Simulation summary

r²SCAN+rVV10 run on adsorbate-free GaAs(110) at an in-plane lattice strain of +3.0%, neutral Si atom on Ga's site, 1.44 nm² cell finished: mean length of the Si atom's bonds to the host (in the top atomic layer) = 2.40 Å, mean length of the Si atom's bonds to the host (in the second atomic layer) = 2.42 Å, mean length of the Si atom's bonds to the host (in the fourth atomic layer) = 2.42 Å, mean length of the Si atom's bonds to the host (in the sixth atomic layer) = 2.45 Å